DFT results

crystal; case; method; result
polar orthorhombic (Pca21) HfO2 with Ca on 3.12% of the cation sites and compensating vacancies on 1.56% of the O sites; clamped to the polar phase's (111) plane at 0% biaxial strain, in its own lowest orientation, one quasi-random Hf31CaO63 cell; r²SCAN+rVV10; "effective coordination number of Ca 5.9; mean bond length of Ca 2.293 Å; effective coordination number of Hf 6.7; mean bond length of Hf 2.128 Å; effective coordination number of O 3.4; mean bond length of O 2.130 Å"
P42/nmc tetragonal Hf0.5Zr0.5O2, Ca on 3.12% of cation sites, compensating O vacancies on 1.56% of O sites; in-plane cell vectors of the polar phase's (001) plane scaled by 0% biaxial strain, own orientation of lowest energy, one special quasi-random Zr16Hf15CaO63 cell; r²SCAN+rVV10; "effective coordination number of Ca 6.6; mean bond length of Ca 2.324 Å; effective coordination number of Hf 6.3; mean bond length of Hf 2.127 Å; effective coordination number of Zr 6.5; mean bond length of Zr 2.150 Å"